Formula; Space group; System; Theory; Result; experiment
La5NiI5; C2/m; -; HSE06; volume 35.3 Å³ per atom; -
tetragonal O11 Pb9 Ti1; P4; -; MPB, on r2SCAN+rVV10 with the gap of HSE06; shortest wavelength at which a waveguide's dispersion is anomalous 727 nm; -
tetragonal B4 Co4 Ta1 Y1; P4/mmm; -; PBEsol; net magnetic moment 0.00 μB per atom; -
tetragonal Cu1 Hg1 Se2; I-42d; -; r2SCAN; formation energy -0.20 eV per atom; -
hexagonal Ga2 Lu3 Mn3 Si1; P-62m; -; r2SCAN+DMFT at 600 K with a fixed double counting; "resistivity's change with a tenth of the assumed scattering rate 1 %; paramagnet's power factor at 600 K by DMFT 0.0 μW/(cm K²); paramagnet's electronic thermal conductivity at 600 K by DMFT 5.8 W/(m K)"; -
monoclinic tin niobate (SnNb₂O₆); C2/c; -; Boltzmann equation in r2SCAN; "share of the lattice thermal conductivity that is tunnelling between modes at 300 K by the Boltzmann equation in r2SCAN 23.71 %; ratio of the best direction's lattice thermal conductivity to the worst's at 300 K by the Boltzmann equation in r2SCAN 1.71; lattice thermal conductivity in r2SCAN at 300 K in the worst direction 1.86 W/(m K); mean width of the phonons, as a share of their frequency, at 300 K by the Boltzmann equation in r2SCAN 4.02 %; mean lattice thermal conductivity at 300 K by the Boltzmann equation in r2SCAN 2.46 W/(m K)"; -
orthorhombic O4 Sn1 V1; Cmmm; temperature: 300; HSE06; "share of the heat-carrying phonons' scattering that is by four-phonon collisions at 300 K by the Boltzmann equation in HSE06 7.9 %; free path beyond which half of the heat is carried at 300 K by the Boltzmann equation in HSE06 25.2 nm"; -
Sb3O7F; Cmmm; -; r2SCAN+rVV10; "shear modulus 123 GPa; Young's modulus 310 GPa"; -
monoclinic Cd1 Cu2 S2 Se2 Si1; C2; -; r2SCAN; "density 4.92 g/cm³; energy above competing phases 12 meV/atom; cohesive energy 3.61 eV/atom"; -
BaSr2O3; P-3m1; -; r2SCANh; formation energy -2.88 eV per atom; -
trigonal Ir2 O6 Y1; P-31m; -; r2SCAN; "free path beyond which half of the heat is carried at 300 K by the Boltzmann equation in r2SCAN 33.0 nm; share of the heat-carrying phonons' scattering that is by four-phonon collisions at 300 K by the Boltzmann equation in r2SCAN 3.3 %"; -
cubic scandium sesquioxide; Ia-3; -; HSE06, on the structure from r2SCAN; electronic permittivity in HSE06 3.93; electronic permittivity = 4 (from n squared)
orthorhombic As1 Mg2 N3; Cmc2₁; -; a fit to the RPA's screening (on r2SCAN's bands); inverse range of the screening 1.35 Å⁻¹; -
triclinic Lu2 O7 V2; P-1; -; r2SCAN+U; "shear modulus 44 GPa; Young's modulus 118 GPa"; -
trigonal As2 Be2 Mg1; P-3m1; -; r2SCANh; calculated band gap 1.28 eV; -
tetragonal F1 Gd4 Na5 O16 Si4; I-4; -; HSE06; calculated least direct gap 6.55 eV; -
PbFCl-type zirconium oxide sulfide; -; temperature: 300, grain: 20; Boltzmann equation in PBEsol; "mean lattice thermal conductivity at 300 K by the Boltzmann equation in PBEsol 18.91 W/(m K); lattice thermal conductivity in its worst direction at 300 K by the Boltzmann equation in PBEsol 13.84 W/(m K); ratio of the best direction's lattice thermal conductivity to the worst's at 300 K by the Boltzmann equation in PBEsol 1.55; mean width of the phonons, as a share of their frequency, at 300 K by the Boltzmann equation in PBEsol 0.81 %; share of the lattice thermal conductivity that is tunnelling between modes at 300 K by the Boltzmann equation in PBEsol 1.18 %; mean lattice thermal conductivity in grains of 20 nm at 300 K by the Boltzmann equation in PBEsol 8.38 W/(m K)"; -
monoclinic Cl3 In1 Na1; P2₁; -; HSE06; calculated band gap 3.33 eV; -
monoclinic C6 Nb5 Zr1; C2/m; -; isotropic Eliashberg theory in r2SCAN; superconducting temperature by isotropic Eliashberg theory 12.0 K; -
monoclinic O3 Pd1 Sr2; C2/c; -; HSE06; "calculated least direct gap 2.46 eV; calculated band gap with spin-orbit coupling 2.30 eV"; -
monoclinic F2 Mn1 Ni1 O2; P2/c; -; r2SCAN+U; "free path beyond which half of the heat is carried at 300 K by the Boltzmann equation in r2SCAN+U 40.9 nm; share of the heat-carrying phonons' scattering that is by four-phonon collisions at 300 K by the Boltzmann equation in r2SCAN+U 4.7 %"; -
cubic Co3 Fe1 Ge1; P2₁3; double counting: fixed, bands: r2scan, kelvin: 600, wavelength: 5000; r2SCAN+DMFT at 600 K with a fixed double counting, paramagnetic, from the conductivity under 0.5 eV; plasma energy of the conductivity under 0.5 eV by DMFT 4.56 eV; -
tetragonal Cd1 Mg1 Te2; P-4m2; -; DD-r2SCANH with spin-orbit coupling; excess of the least direct gap over the band gap by DD-r2SCANH 0.00 eV; -
orthorhombic Al1 Cu1 Hg2 Te4; Pmn2₁; -; r2SCAN+rVV10; "density 6.80 g/cm³; energy above competing phases 7 meV/atom; cohesive energy 2.69 eV/atom"; -